{"formula": "CdCoF4", "sg": "Cmmm", "xc": "mBJ", "net moment [μB per atom]": 0.50}
{"formula": "VTaO₄", "sg": "I-4m2", "xc": "DFT-PBEsol", "net moment [μB per atom]": 0.32}
{"formula": "TiV₂NbO₈", "sg": "Cmmm", "case": "uniaxial [100] strain of -1.5%", "xc": "DFT-PBE", "net moment [μB per atom]": 0.25}
{"formula": "La₂MnVO₆", "sg": "P2₁/c", "xc": "PBE+U", "net moment [μB per atom]": 0.60}
{"formula": "MnTiO₂Br₂", "sg": "Pmm2", "xc": "rev-vdW-DF2", "net moment [μB per atom]": 0.83}
{"formula": "Mn₃Fe₃Si₂", "sg": "P-6m2", "xc": "DFT (LDA)", "net moment [μB per atom]": 0.70}
{"formula": "MnFe2Ni3", "sg": "C2/m", "case": "-0.5% biaxial strain in the (100) plane", "xc": "BLYP", "net moment [μB per atom]": 1.54}
{"formula": "CoNi₂", "sg": "P-3m1", "xc": "DFT-PBEsol", "net moment [μB per atom]": 0.98}
{"formula": "MnSnBi", "sg": "Fmmm", "case": "-2.25% biaxial strain in the (010) plane, other dimensions held", "xc": "DFT-PBE", "net moment [μB per atom]": 0.97}
{"formula": "MnFePt2Ni4", "sg": "C2/m", "case": "+0.75% uniaxial strain along [001]", "xc": "DFT-PBE", "net moment [μB per atom]": 1.22}
{"formula": "Co₃Mn₂S₂", "sg": "R-3m", "case": "under biaxial strain of -1.5% in the (0001) plane", "xc": "DFT-PBE", "net moment [μB per atom]": 1.03}
{"formula": "NbVSe₄", "sg": "P-6m2", "xc": "PBE+D3(BJ)", "net moment [μB per atom]": 0.17}
{"formula": "Mn₅FeSn₂", "sg": "Amm2", "xc": "DFT-PBEsol", "net moment [μB per atom]": 1.22}
{"formula": "NiAs-type CrSb", "sg": "P63/mmc", "case": "at 10 GPa", "xc": "DFT-PBE", "net moment [μB per atom]": 1.14}
{"formula": "BeCo", "sg": "Pm-3m", "xc": "DFT-PBEsol", "remark": "doubtful", "net moment [μB per atom]": 0.15}
{"formula": "Mo₃Mn₂NiB", "sg": "Fd-3m", "xc": "DFT-PBE", "net moment [μB per atom]": 0.00}
{"formula": "Cu3Au-type Pt₃Mn", "xc": "DFT-PBE", "net moment [μB per atom]": 1.06, "observed": "saturation moment per atom = 1.03 μB (Cu3Au type, 77 K)"}
{"formula": "Ba₂FeVO₆", "sg": "Pmm2", "case": "under biaxial strain of -4.5% in the (100) plane", "xc": "DFT-PBEsol", "net moment [μB per atom]": 0.32}
{"formula": "ZrTi2TaVN5", "sg": "Imm2", "xc": "DFT (LDA)", "net moment [μB per atom]": 0.01}
{"formula": "CrMnTe2", "sg": "Pmma", "case": "started as Pmma", "xc": "DFT (LDA)", "net moment [μB per atom]": 1.71}
{"formula": "Co₂PtNi", "sg": "Cmmm", "xc": "DFT-PBEsol", "net moment [μB per atom]": 1.11}
{"formula": "RbCr₃P₅O₁₉", "sg": "Cm", "xc": "DFT-r2SCAN", "net moment [μB per atom]": 0.21}
{"formula": "RuCoNi₂", "sg": "F-43m", "xc": "revPBE", "net moment [μB per atom]": 1.06}
{"formula": "manganese monotelluride (MnTe)", "sg": "P6₃/mmc", "case": "P = 2 GPa", "xc": "DFT-PBE", "net moment [μB per atom]": 0.00}
{"formula": "SrCaTiMnO6", "sg": "Pmmm", "case": "+1.5% biaxial strain in the (001) plane", "xc": "DFT-PBEsol", "net moment [μB per atom]": 0.30}
{"formula": "CoNi₂TeO₆", "sg": "R3", "case": "under +3% shear between [11-20] and [0001]", "xc": "DFT-PBE", "net moment [μB per atom]": 0.30}
{"formula": "RhCoCuNi", "sg": "C2", "xc": "AM05", "net moment [μB per atom]": 0.80}
{"formula": "Fe₂Co₂PdNi₃", "sg": "Pmm2", "xc": "MS2", "net moment [μB per atom]": 1.44}
{"formula": "K₂SrNiN₆O₁₂", "sg": "Fm-3", "case": "P = 4.5 GPa", "xc": "AM05", "net moment [μB per atom]": 0.09}
{"formula": "AgCdCrF₆", "sg": "P-31c", "xc": "PBE+U", "net moment [μB per atom]": 0.33}
{"formula": "Co₆PdNi", "sg": "Pm", "case": "under biaxial strain of -4.5% in the (001) plane", "xc": "DFT-PBE", "net moment [μB per atom]": 1.32}
{"formula": "Li2MnCl4", "sg": "Fmmm", "case": "+1.5% biaxial strain in the (001) plane", "xc": "DFT-PBE", "net moment [μB per atom]": 0.00}